Computed values

When a-Mo0.58Si0.12B0.06N0.24 is calculated with r2SCAN meta-GGA (remark: a learned potential made the glass; this method failed its lab check), the κ_total at room temperature is 4.40 W/m·K, the electronic thermal conductivity κe at room temperature is 3.75 W/m·K and the κph at room temperature is 0.65 W/m·K.

When a-W0.56Zr0.05N0.39 is calculated with r2SCAN meta-GGA (remark: a learned potential made the glass; this method failed its lab check), the κ_total at room temperature is 3.26 W/m·K, the electronic thermal conductivity κe at room temperature is 2.74 W/m·K and the κph at room temperature is 0.52 W/m·K.

We ran r2SCAN meta-GGA on Mo0.6W0.4 amorphous alloy (remark: a learned potential made the glass; some cells are partly ordered; this method failed its lab check) and found that its κ_total at room temperature is 7.37 W/m·K, its electronic thermal conductivity κe at room temperature is 6.70 W/m·K and its κph at room temperature is 0.67 W/m·K.

We ran r2SCAN meta-GGA on a-W0.67N0.33 (remark: a learned potential made the glass; this method failed its lab check) and found that its κ_total at room temperature is 4.10 W/m·K, its electronic thermal conductivity κe at room temperature is 3.57 W/m·K and its κph at room temperature is 0.53 W/m·K.